crystal & system & functional & remark & result \\
\hline
bare Ru(0001) surface & reaction C2H5S* + H2 → C2H6S + H* at a full inhibitor layer of diethyl sulfide (bound by Et2S → C2H5S* + C2H5*; 2.5 per nm²), cell footprint 1.57 nm² & optB88-vdW//r²SCAN+rVV10 & r2SCAN+rVV10 missed its lab check on layers' densities and losses; a bond of the adsorbed molecule is much longer than in the gas; the reference surface relaxed to a lower form & activation barrier (from the adsorbed state) 1.18 eV \\
bare Cu(100) surface & reaction [C4H9S]* + Hf(NMe2)4 → NMe2* + [C4H9S]Hf(NMe2)3 (Hf(NMe2)4 = tetrakis(dimethylamido)hafnium) at a full inhibitor layer of butanethiol (bound by BuSH → C4H9S* + ½ H2; 5.9 per nm²), less one molecule per cell,, in-plane cell area 1.01 nm², pressure of the gas 10 Pa & transition-state theory on optB88-vdW//r²SCAN+rVV10 & not checked against measurements; a surface atom is drawn up, over an unknown barrier; an inhibitor lifts off the surface, over an unknown barrier; from a constrained structure, not a true saddle; the final products' energy is unknown; the reference layer relaxed to a lower form; with estimated vibrations & log10 of the net rate per site in s⁻¹, ignoring competing reactions (150 °C) -23.1; log10 of the net rate per site in s⁻¹, ignoring competing reactions (250 °C) -19.7; log10 of the net rate per site in s⁻¹, ignoring competing reactions (350 °C) -17.4 \\
bare Pt(111) & reaction Ru(tmm)(CO)3 → Ru(tmm)(CO)2* + CO* (Ru(tmm)(CO)3 = tricarbonyl(trimethylenemethane)ruthenium) at a full inhibitor layer of aniline (bound by aniline → aniline*; 1.8 per nm²), 1.67 nm² cell, gas at 10 Pa & transition-state theory on rev-vdW-DF2//r²SCAN+rVV10 & not checked against measurements; from a constrained structure, not a true saddle; the inhibitors move aside, over an unknown barrier; the top may be a constrained point on the way into the layer; with estimated vibrations & Arrhenius activation energy of the reaction from the adsorbed state (250 °C) 0.64 eV; log10 of the reverse rate constant in s⁻¹ (250 °C) -7.9; log10 of the reaction probability per collision (250 °C) -7.3 \\
clean (100)-oriented TiN surface & reaction [C4H9S]* + MoO2(acac)2 → acac* + [C4H9S]MoO2(acac) (MoO2(acac)2 = bis(acetylacetonato)dioxomolybdenum) at a full inhibitor layer of butanethiol (bound by BuSH → C4H9S* + ½ H2; 5.6 per nm²), less one molecule per cell,, cell footprint 1.78 nm² & rev-vdW-DF2//r²SCAN+rVV10 & not checked against measurements; a higher saddle may lie on the way; a structure isn't fully relaxed; from a constrained structure, not a true saddle; its electronic state is in doubt; the reference layer relaxed to a lower form & activation barrier (from the adsorbed state) 3.67 eV \\
bare W(110) surface & reaction Hf(MeCp)2Me2 → C14H19Hf* + H* (by C-H scission; Hf(MeCp)2Me2 = dimethylbis(methylcyclopentadienyl)hafnium) at a full inhibitor layer of aniline (bound by aniline → C6H6N* + ½ H2; 2.7 per nm²), less one molecule per cell,, cell footprint 1.48 nm² & rev-vdW-DF2//r²SCAN+rVV10 & not checked against measurements & transition-state energy (relative to the separated reactants) -0.41 eV; activation barrier (from the adsorbed state) 0.60 eV; shift of the transition-state energy by the inhibitor (inhibited less uninhibited surface, each at its best site) 1.65 eV; reaction energy (from the separated reactants to the adsorbed products) -1.40 eV \\
O-Ru(cymene)(chd·H)*-decorated amorphous SiO$_{2}$ (4.1 OH per nm²), made by O-H* + Ru(cymene)(chd) → O-Ru(cymene)(chd·H)* & reaction Ru(cymene)(chd·H)* + H2 → RuH(cymene)* + chd·H2, cell footprint 1.45 nm² & r²SCAN+rVV10 & a structure isn't fully relaxed; one patch of a glass that a learned potential made; the precursor's own reaction is doubtful; the slab has a lower form & length of the new Ru-H bond in the product 1.57 Å \\
bare Rh(111) & reaction [C6H5N]H* + Ru(EtCp)2 → [C6H5N]Ru(EtCp)* + EtCpH (Ru(EtCp)2 = bis(ethylcyclopentadienyl)ruthenium) at a full inhibitor layer of aniline (bound by aniline → C6H6N* + ½ H2; 3.0 per nm²), 0.99 nm² cell, gas at 10 Pa & transition-state theory on rev-vdW-DF2//r²SCAN+rVV10 & not checked against measurements; crowded by its periodic images; its electronic state is in doubt; r2SCAN+rVV10's magnetism here may be an artefact; with estimated vibrations & log10 of the net rate per site in s⁻¹, ignoring competing reactions (150 °C) -18.0; log10 of the net rate per site in s⁻¹, ignoring competing reactions (250 °C) -14.7; log10 of the net rate per site in s⁻¹, ignoring competing reactions (350 °C) -12.5 \\
silicon (100) surface, 2×1 dimer reconstruction, with one chlorine atom on each dimer atom & reaction Cl* + Si3H8 → H* + SiH(SiH3)2Cl, cell footprint 1.18 nm² & r²SCAN+rVV10 & - & Si-Cl distance at the transition state (a bond that the reaction forms) 2.56 Å; H-Si distance at the transition state (a bond that the reaction forms) 1.65 Å; Cl-Si distance at the transition state (a bond that the reaction breaks) 2.38 Å; Si-H distance at the transition state (a bond that the reaction breaks) 1.73 Å; lower bound on the transition state's imaginary frequency 221 cm-1; zero-point correction to the transition-state energy (relative to the separated reactants) 0.00 eV \\